SrSe$_2$F$_{10}$ [C2/c] by r2SCAN+rVV10 → m$_e$* 2.70 m_0
chromium aluminum silicide (CrAlSi) [Fdd2] by r2SCAN → principal EFG component V$_{zz}$ at the Cr site -1.95 ×10²¹ V/m², (V$_{xx}$ − V$_{yy}$)/V$_{zz}$ at the Cr site 0.23, Cr quadrupolar coupling magnitude 7.09 MHz, highest ν$_{NQR}$(Cr) 3.57 MHz, principal EFG component V$_{zz}$ at the Al site -1.99 ×10²¹ V/m², (V$_{xx}$ − V$_{yy}$)/V$_{zz}$ at the Al site 0.05
yttrium chromium boride (YCrB$_4$) [Pbam] by r2SCAN → largest local spin moment inside an integration sphere 1.66 μ_B, min E(other magnetic orders) − min E(altermagnetic orders) -206 meV per magnetic atom
Tl$_3$IF$_2$ [P2$_1$/m] by r2SCAN + SOC → hole-band spin splitting 0.00 meV, spin-splitting parameter α of the valence band 0.00 eV Å, conduction-band spin splitting 0.00 meV, CB spin-splitting coefficient α 0.00 eV Å